## the reaction Ni(tmeda)Cl2* + AlCl2* → Ni(tmeda)Cl* + AlCl3* on Al-terminated Ni2Al3(10-11), tmeda: tetramethylethylenediamine
harmonic transition-state theory on r²SCAN+rVV10//rev-vdW-DF2 results
remark: the same calculation in rev-vdW-DF2 missed its lab check on barriers
log10 of the forward rate constant in s⁻¹ (200 °C, per site at unit coverages): 9.6
log10 of the forward rate constant in s⁻¹ (300 °C, per site at unit coverages): 10.1
log10 of the forward rate constant in s⁻¹ (400 °C, per site at unit coverages): 10.4
log10 of the backward rate constant in s⁻¹ (300 °C, per site at unit coverages): 3.2

## the reaction Ti(N(CH3)2)2Cl2* → Ti(CH3NCH2)(N(CH3)2)Cl2* + H* on Si/Ti-terminated Ti5Si3(0001)
harmonic transition-state theory on optB88-vdW//rev-vdW-DF2 results
remark: the same calculation in rev-vdW-DF2 missed its lab check on barriers; the program warned about an electronic state; the barrier may be far too high, as the path may not begin at the reactant's lowest pose; it probably has a faster way to split
log10 of the forward rate constant in s⁻¹ (200 °C): 8.2
log10 of the forward rate constant in s⁻¹ (300 °C): 9.0
log10 of the forward rate constant in s⁻¹ (400 °C): 9.6
log10 of the backward rate constant in s⁻¹ (300 °C, per site at unit coverages): -1.6
log10 of the reaction probability per collision from the gas (300 °C): 0.0

## cleavage of SiH3N(CH3)2* into SiH2N(CH3)2* + H* on a tetragonal MoSi2(112) slab terminated by Si and pre-covered by 8.1 CO per nm², 1.24 nm² cell
harmonic transition-state theory on optB88-vdW//rev-vdW-DF2 results
remark: the same calculation in rev-vdW-DF2 missed its lab check on clean surfaces' barriers; the surface itself rearranges; the layer rearranges into a lower form than its reference; the layer has a lower arrangement that the search missed; counts from the reactant's rearranged layer; the top may be too high, as its layer is in a higher form than the reactant's; may include a further rebuilding of the surface; only an estimate, as no saddle converged; may be too fast, as any rise to the separated fragments isn't counted
log10 of the forward rate constant in s⁻¹ (200 °C): 1.7
log10 of the forward rate constant in s⁻¹ (300 °C): 3.5
log10 of the forward rate constant in s⁻¹ (400 °C): 4.9

## the reaction Ni(CH2CHCH2)(Cp)* → Ni(CH2CHCH2)* + (Cp)* on Ni/Si-terminated NiSi(111) precovered with 2.6 Si per nm², 1.16 nm² cell
harmonic transition-state theory on rev-vdW-DF2 results
remark: this method missed its lab check on clean surfaces' barriers; DFT didn't follow the whole path; may be too fast, as any rise to the separated fragments isn't counted
log10 of the forward rate constant in s⁻¹ (200 °C): 3.6
log10 of the forward rate constant in s⁻¹ (300 °C): 5.3
log10 of the forward rate constant in s⁻¹ (400 °C): 6.5

## reaction Mo(PhEt)2* → Mo(PhEt)* + PhEt* on Mo(110) precovered with 9.1 CO per nm², 1.75 nm² cell, PhEt: ethylbenzene
harmonic transition-state theory on r²SCAN+rVV10//rev-vdW-DF2 results
remark: the same calculation in rev-vdW-DF2 missed its lab check on clean surfaces' barriers; includes a transfer of charge that depends on the cell, and is probably overstated; the path may rise further; only an estimate, as no saddle converged; may be too fast, as any rise to the separated fragments isn't counted
log10 of the forward rate constant in s⁻¹ (200 °C): 2.1
log10 of the forward rate constant in s⁻¹ (300 °C): 3.6
log10 of the forward rate constant in s⁻¹ (400 °C): 4.7

## reaction Ir(C2H4)2(Cp)* → Ir(C2H4)2* + (Cp)* on Ir(111) precovered with 5.6 NH per nm², 1.61 nm² cell
harmonic transition-state theory on r²SCAN+rVV10//rev-vdW-DF2 results
remark: the same calculation in rev-vdW-DF2 missed its lab check on clean surfaces' barriers; the layer rearranges into a lower form than its reference; counts from the reactant's rearranged layer; the search may have missed a lower arrangement of the layer; a lower path, on which other bonds change too, may exist; the saddle is mainly another motion than the bond's breaking; may be too fast, as any rise to the separated fragments isn't counted
log10 of the forward rate constant in s⁻¹ (200 °C): -6.7
log10 of the forward rate constant in s⁻¹ (300 °C): -3.4
log10 of the forward rate constant in s⁻¹ (400 °C): -1.1

## reaction Si3H8* → SiH3SiH2* + SiH3* on Si-terminated CoSi2(111) precovered with 3.4 acac per nm², 1.49 nm² cell, acac: acetylacetonate
harmonic transition-state theory on r²SCAN+rVV10//rev-vdW-DF2 results
remark: the same calculation in rev-vdW-DF2 missed its lab check on clean surfaces' barriers; the layer has a lower arrangement that the search missed; the barrier may be too low, as DFT didn't follow the whole path
log10 of the forward rate constant in s⁻¹ (200 °C): 0.9
log10 of the forward rate constant in s⁻¹ (300 °C): 2.7
log10 of the forward rate constant in s⁻¹ (400 °C): 4.0
log10 of the reaction probability per collision from the gas (300 °C, if the layer doesn't block it): -11.0

## reaction Ru(cymene)(chd)* + O* → Ru(chd)* + cyclo[C(CH(CH3)2)CHCHC(CH3)(O)CHCH]* on Ru(10-15), chd: 1,3-cyclohexadiene, cymene: p-cymene
harmonic transition-state theory on rev-vdW-DF2 results
remark: this method missed its lab check on barriers; an adsorbate's ring lies on the surface, and has nearly left its metal; the barrier may be far too high, as the path may not begin at the reactant's lowest pose
log10 of the forward rate constant in s⁻¹ (200 °C, per site at unit coverages): -17.6
log10 of the forward rate constant in s⁻¹ (300 °C, per site at unit coverages): -12.3
log10 of the forward rate constant in s⁻¹ (400 °C, per site at unit coverages): -8.6

## CH2CH(O)CCH* dissociation to CHCCH(CH)O* + H* at the (100) surface of rhodium
harmonic transition-state theory on r²SCAN+rVV10//rev-vdW-DF2 results
remark: the same calculation in rev-vdW-DF2 missed its lab check on barriers
log10 of the forward rate constant in s⁻¹ (200 °C): 9.4
log10 of the forward rate constant in s⁻¹ (300 °C): 10.1
log10 of the forward rate constant in s⁻¹ (400 °C): 10.6
log10 of the backward rate constant in s⁻¹ (300 °C, per site at unit coverages): 8.1

## the reaction RuCl2(CO)3* → RuCl2(CO)2* + CO* on Al/Ru-terminated RuAl(110)
harmonic transition-state theory on RPBE//rev-vdW-DF2 results
remark: the barrier may be too low, as DFT didn't follow the whole path; it probably has a faster way to split
log10 of the forward rate constant in s⁻¹ (200 °C): 10.4
log10 of the forward rate constant in s⁻¹ (300 °C): 10.8
log10 of the forward rate constant in s⁻¹ (400 °C): 11.2
log10 of the backward rate constant in s⁻¹ (300 °C, per site at unit coverages): 4.2
log10 of the reaction probability per collision from the gas (300 °C): 0.0

## dissociation of adsorbed Al(N(CH3)2)3Cl into adsorbed Al(N(CH3)2)3 and Cl on Al-terminated NiAl(100)
harmonic transition-state theory on RPBE//rev-vdW-DF2 results
remark: DFT didn't follow the whole path
log10 of the forward rate constant in s⁻¹ (200 °C): 10.3
log10 of the forward rate constant in s⁻¹ (300 °C): 10.8
log10 of the forward rate constant in s⁻¹ (400 °C): 11.2
log10 of the backward rate constant in s⁻¹ (300 °C, per site at unit coverages): 3.2

## reaction SiCl4* → SiCl3* + Cl* on Si-terminated MnP-type RhSi(011) (axes b < a < c) precovered with 3.8 PF3 per nm², 1.58 nm² cell
harmonic transition-state theory on RPBE//rev-vdW-DF2 results
remark: may be too fast, as any rise to the separated fragments isn't counted; the reactant is unbound in this method, so this means little
log10 of the forward rate constant in s⁻¹ (200 °C): -12.4
log10 of the forward rate constant in s⁻¹ (300 °C): -8.2
log10 of the forward rate constant in s⁻¹ (400 °C): -5.2

## H loss from Ni(CH2CHCH2)2* to give Ni(CH2CHCH2)(CH2CHCH)* and H* on the Si-terminated (111) facet of NiSi2 already carrying 15.6 Ni adatoms per nm², 1.15 nm² cell
harmonic transition-state theory on optB88-vdW//rev-vdW-DF2 results
remark: the same calculation in rev-vdW-DF2 missed its lab check on clean surfaces' barriers; an adsorbed state may be short-lived; the barrier may be too low, as DFT didn't follow the whole path; may be too fast, as any rise to the separated fragments isn't counted
log10 of the forward rate constant in s⁻¹ (200 °C): 7.9
log10 of the forward rate constant in s⁻¹ (300 °C): 8.8
log10 of the forward rate constant in s⁻¹ (400 °C): 9.4

## the reaction CH3OH* → CH2OH* + H* on Sc/Si-terminated ScSi(010) (axes c < a < b)
harmonic transition-state theory on optB88-vdW//rev-vdW-DF2 results
remark: the same calculation in rev-vdW-DF2 missed its lab check on barriers
log10 of the forward rate constant in s⁻¹ (200 °C): 1.3
log10 of the forward rate constant in s⁻¹ (300 °C): 3.1
log10 of the forward rate constant in s⁻¹ (400 °C): 4.4
log10 of the backward rate constant in s⁻¹ (300 °C, per site at unit coverages): 1.2
log10 of the reaction probability per collision from the gas (300 °C): -4.5

## reaction Al(iPr-amd)Cl* → Al(iPr-amd)* + Cl* on Al/Cu-terminated η2-CuAl(001) (axes b < c < a), iPr-amd: N,N'-diisopropylacetamidinate
harmonic transition-state theory on rev-vdW-DF2 results
remark: this method missed its lab check on barriers
log10 of the forward rate constant in s⁻¹ (200 °C): 3.9
log10 of the forward rate constant in s⁻¹ (300 °C): 5.8
log10 of the forward rate constant in s⁻¹ (400 °C): 7.1
log10 of the backward rate constant in s⁻¹ (300 °C, per site at unit coverages): 10.0

## reaction Pt(CH3)2(cod)* + H* → Pt(CH3)(cod)* + CH4* on Pt(111), cod: 1,5-cyclooctadiene
harmonic transition-state theory on rev-vdW-DF2 results
remark: this method missed its lab check on barriers
log10 of the forward rate constant in s⁻¹ (200 °C, per site at unit coverages): 4.4
log10 of the forward rate constant in s⁻¹ (300 °C, per site at unit coverages): 6.0
log10 of the forward rate constant in s⁻¹ (400 °C, per site at unit coverages): 7.1
log10 of the backward rate constant in s⁻¹ (300 °C, per site at unit coverages): -0.3

## *SiCl3I → *SiCl3 + *I on Mo5Si3(110) (Si-terminated)
harmonic transition-state theory on rev-vdW-DF2 results
remark: this method missed its lab check on barriers
log10 of the forward rate constant in s⁻¹ (200 °C): 10.6
log10 of the forward rate constant in s⁻¹ (300 °C): 10.9
log10 of the forward rate constant in s⁻¹ (400 °C): 11.2
log10 of the backward rate constant in s⁻¹ (300 °C, per site at unit coverages): -5.1
log10 of the reaction probability per collision from the gas (300 °C): -0.5

## elementary step CH3CC* → CH2CC* + H* at the Hf/N-terminated (100) surface of HfN
harmonic transition-state theory on RPBE//rev-vdW-DF2 results
log10 of the forward rate constant in s⁻¹ (200 °C): 0.1
log10 of the forward rate constant in s⁻¹ (300 °C): 2.2
log10 of the forward rate constant in s⁻¹ (400 °C): 3.7
log10 of the backward rate constant in s⁻¹ (300 °C, per site at unit coverages): 1.3

## the reaction SiHCl3* → SiHCl2* + Cl* on Si-terminated NbSi2(10-12) precovered with 3.9 CH3O per nm², 1.53 nm² cell
harmonic transition-state theory on RPBE//rev-vdW-DF2 results
remark: it may split as it lands; the path may rise further; only an estimate, as no saddle converged; may be too fast, as any rise to the separated fragments isn't counted; the reactant is unbound in this method, so this means little
log10 of the forward rate constant in s⁻¹ (200 °C): 5.3
log10 of the forward rate constant in s⁻¹ (300 °C): 6.4
log10 of the forward rate constant in s⁻¹ (400 °C): 7.3

## SiCl4* → SiCl3* + Cl* on Si-terminated C54-TiSi2(111) with preadsorbed N(CH3)2 at 3.7 nm⁻², 1.36 nm² cell
harmonic transition-state theory on RPBE//rev-vdW-DF2 results
remark: the barrier may be too high, as the path starts above the reactants' lowest state; may be too fast, as any rise to the separated fragments isn't counted; the reactant is unbound in this method, so this means little
log10 of the forward rate constant in s⁻¹ (200 °C): -9.4
log10 of the forward rate constant in s⁻¹ (300 °C): -5.5
log10 of the forward rate constant in s⁻¹ (400 °C): -2.7

## the reaction CuI* + H* → Cu* + HI* on Al/Cu-terminated θ-CuAl2(101)
harmonic transition-state theory on RPBE//rev-vdW-DF2 results
remark: only an estimate, as no saddle converged
log10 of the forward rate constant in s⁻¹ (200 °C, per site at unit coverages): -3.7
log10 of the forward rate constant in s⁻¹ (300 °C, per site at unit coverages): -0.8
log10 of the forward rate constant in s⁻¹ (400 °C, per site at unit coverages): 1.2
log10 of the backward rate constant in s⁻¹ (300 °C, per site at unit coverages): 11.2

## the reaction SiH4* → SiH3* + H* on Co/Si-terminated CoSi(100) precovered with 2.6 acac per nm², 1.56 nm² cell, acac: acetylacetonate
harmonic transition-state theory on r²SCAN+rVV10//rev-vdW-DF2 results
remark: the same calculation in rev-vdW-DF2 missed its lab check on clean surfaces' barriers; the barrier may be too high, as the path starts above the reactants' lowest state; the slab's lower magnetic state isn't used
log10 of the forward rate constant in s⁻¹ (200 °C): 9.0
log10 of the forward rate constant in s⁻¹ (300 °C): 9.8
log10 of the forward rate constant in s⁻¹ (400 °C): 10.3
log10 of the backward rate constant in s⁻¹ (300 °C, per site at unit coverages): 11.8

## Cl loss from TaCl5* to give TaCl4* and Cl* on the Al-terminated (110) facet of Al3Ta already carrying 17.9 Ta adatoms per nm², 1.4 nm² cell
harmonic transition-state theory on r²SCAN+rVV10//rev-vdW-DF2 results
remark: the same calculation in rev-vdW-DF2 missed its lab check on clean surfaces' barriers; an adsorbed state may be short-lived; it may split as it lands; may be too fast, as any rise to the separated fragments isn't counted; further bonds break past the saddle
log10 of the forward rate constant in s⁻¹ (200 °C): 12.5
log10 of the forward rate constant in s⁻¹ (300 °C): 12.5
log10 of the forward rate constant in s⁻¹ (400 °C): 12.5